First-principles data

SCAN gives the (110) surface of zinc-blende GaAs (space group F-43m) (4.0 Å film) an ionization potential (IP) of 5.40 eV. Measurements on it find an ionisation energy of 5.4 eV (single crystal, (110) face, cleaved surface, photoelectric yield spectra).